Computed values

Task: estimate the r²SCAN result for an O atom (bonded to 1 Ga and 2 Zn; to 1 In, 1 Ga and 2 Zn without the defect; 3.22 Å from the defect) at an O vacancy (charge 0; the missing O was bonded to 3 In and 1 Zn; nearest metals In at 1.8 Å, Zn at 1.8 Å, In at 2.2 Å, In at 2.9 Å and Zn at 3.7 Å) in amorphous InGaZnO_x (In/Ga/Zn molar ratio 1/1/2) (remark: such values missed their lab check; a learned potential made the glass).
Answer: C_Q (e²qQ/h) of ¹⁷O 3.28 MHz and EFG asymmetry parameter η 0.67

Task: estimate the rev-vdW-DF2 result for iridium tribromide (C2/m, No. 12) (remark: has imaginary modes).
Answer: minimum Br-Br distance 3.379 Å and nearest Br–Ir separation 2.503 Å

Task: estimate the HSE06 ΔSCF result for an O atom (bonded to 4 Al at 1.75 to 2.28 Å; 2.1 Å from the defect's centre; 5.5 Å into the amorphous Al2O3 from the interface) at an O vacancy (charge +2; 4.4 Å into the amorphous Al2O3 from the interface) in a stack of amorphous Al₂O₃/amorphous SiO₂ heterostructure (remark: atoms' shifts narrowly missed their lab check; one small model of the interface; includes a wider rearrangement of the stack; not converged with the cell's size).
Answer: O 1s core-level shift (CLS) referenced to the same atom in the defect-free cell 1.06 eV

Task: estimate the ωB97X-D3(BJ) result for gaseous AsHI (name: hydridoiodoarsenic).
Answer: ZPE 0.201 eV

Task: estimate the scalar-relativistic ωB97M-V result for an isolated He⁰–Tc⁰ atom pair (spin-polarized (unrestricted), lowest state found) (remark: unlike r2SCAN's).
Answer: 2M_S at R = 0.1 Å 1 and 2M_S at R = 1.6 Å 3

Task: estimate the r2SCAN+rVV10 result for a single Ru adatom on one layer of pseudomorphic Ni on Co(0001) (remark: not checked against measurements; the added element's arrangement is assumed).
Answer: adatom migration barrier for hopping in the most favorable direction 0.122 eV

Q: What does RPBE on rescaled r2SCAN geometries give for an additional H atom in a-Mo₂C (single supercell, highest TS on the easiest percolation path, d(Mo) = 1.78, 1.87, 1.89 Å, w/o ZPE) (remark: not checked against measurements; for H in metallic glasses such barriers are mostly above the measured ones; a learned potential made the glass)?
A: The permeation activation energy (per atom, referenced to gas-phase H₂) is 0.64 eV and the E_a for diffusion is 0.57 eV.

Q: What does DFT-LDA give for antipolar orthorhombic (Pbca) Hf0.5Zr0.5O2 with Bi on 12.5% of the cation sites and compensating vacancies on 3.12% of the O sites (stress-free, one quasi-random Hf14Zr14Bi4O62 cell) (remark: not checked against measurements)?
A: The calculated VBM–CBM gap (counting any defect levels) is 2.5 eV.

Q: What does GGA-PBEsol give for HfO₂:(Sc,Nb) in the polar Pca2₁ phase, on 3.12% and 3.12% of cation sites respectively (σ = 0, single SQS configuration, Hf₃₀ScNbO₆₄)?
A: The orientationally averaged static dielectric constant, clamped cell is 22.9, the κ along the long axis a (static, fixed strain) is 20.5, the constant-strain static dielectric constant, b-axis component is 25.3 and the ε_cc(0) at fixed strain, c being the polar axis is 22.9.

Task: estimate the scalar-relativistic r2SCAN result for an isolated pair of neutral Mn and Ru atoms (lowest electronic state found).
Answer: highest occupied molecular orbital (HOMO) energy at r = 0.6 Å -3.87 eV, highest occupied molecular orbital (HOMO) energy at r = 0.7 Å -4.10 eV, highest occupied molecular orbital (HOMO) energy at r = 0.8 Å -4.19 eV, highest occupied molecular orbital (HOMO) energy at r = 0.9 Å -3.26 eV, highest occupied molecular orbital (HOMO) energy at r = 1 Å -3.48 eV and highest occupied molecular orbital (HOMO) energy at r = 1.1 Å -3.45 eV

Q: What does ωB97M-V//PBE0-D3(BJ) give for the gas-phase reaction CuCp(N2) → CuCp + N2 (remark: this method missed its lab check; unsure, as CCSD(T) disagrees)?
A: The bond dissociation enthalpy at 298 K is 90.8 kJ mol⁻¹, the G(products) − G(reactants) at 298 K and 1 bar is 48 kJ mol⁻¹, the G(products) − G(reactants) at 500 K and 1 bar is 18 kJ mol⁻¹ and the G(products) − G(reactants) at 700 K and 1 bar is -11 kJ mol⁻¹.

Q: What does transition-state theory on ωB97M-V//r2SCAN+rVV10 with a CCSD(T) cluster correction give for the reaction O-Si(SiCl3)Cl2* + H → O-Si(SiCl3)Cl* + HCl (ligand's removal by a hydrogen atom; following O-H* + Si2Cl6 → O-Si(SiCl3)Cl2* + HCl; the grafted Si is bonded to one O of the surface; SiCl3 = trichlorosilyl) on α-cristobalite SiO2(101) with 4.9 single silanols per nm² (1.63 nm² cell) (remark: not checked against measurements)?
A: The base-10 logarithm of the per-site rate (s⁻¹, per free site) of barrier crossing from the gas at 1 Torr and 100 °C is -6.4, the base-10 logarithm of the per-site rate (s⁻¹, per free site) of barrier crossing from the gas at 1 Torr and 200 °C is -3.9, the base-10 logarithm of the per-site rate (s⁻¹, per free site) of barrier crossing from the gas at 1 Torr and 300 °C is -2.3 and the base-10 logarithm of the per-site rate (s⁻¹, per free site) of barrier crossing from the gas at 1 Torr and 400 °C is -1.1.

Q: What does vdW-DF2 give for Br₂ adsorbate on the clean (111) surface of copper (coverage 1.14 per nm², reacted: split into 2 × Br (on Cu), 1 Br-Br bond opened) (remark: the same calculation in r2SCAN+rVV10 missed its lab check)?
A: The energy change on reactive adsorption of the gas-phase molecule (negative if exothermic) is -3.11 eV.

Task: estimate the r2SCAN with semicore states result for an O atom (bonded to 2 In, 1 Ga and 1 Zn at 1.98 to 2.25 Å) in a-InGaZnO₄ (pristine, quenched model 4) (remark: such values missed their lab check; a learned potential made the glass; the sign means little, as η is near 1).
Answer: C_Q (e²qQ/h) of ¹⁷O 0.79 MHz

Task: estimate the HSE06 on r2SCAN geometries result for an O atom (bonded to 3 In at 2.03 to 2.18 Å) in amorphous In-Ga-Zn oxide (In:Ga:Zn = 4:2:3) (defect-free, quenched sample 6) (remark: such values missed their lab check; a learned potential made the glass).
Answer: C_Q (e²qQ/h) of ¹⁷O 5.45 MHz

Task: estimate the transition-state theory on HSE06-D3(BJ)//r2SCAN+rVV10 result for the etch step (*N)SiF3 + H(g) → *NH + SiF3(g) (H• breaking the last Si-N back bond, from the N side; once the site has reacted with 2 HF) on F/NH-terminated a-Si₃N₄ (4.3 F/nm², 4.3 NH/nm²) (at a site with one Si that starts bonded to F at 1.57, F at 1.58, F at 1.58 and N at 1.67 Å, whose 1.67 Å bond breaks, 1.16 nm² cell) (remark: this method missed its lab check on barriers; a lower path may exist; its edge-sharing tetrahedra may be unusually reactive; one patch of a glass that a learned potential made; one site of one small amorphous model; semilocal DFT tends to lower or remove radicals' barriers; the surface is metastable, as it has a lower form).
Answer: log10 reaction rate (s⁻¹ per free site, from gas, 1 Torr, 25 °C) -17.1, log10 reaction rate (s⁻¹ per free site, from gas, 1 Torr, 250 °C) -7.6 and log10 reaction rate (s⁻¹ per free site, from gas, 1 Torr, 600 °C) -2.5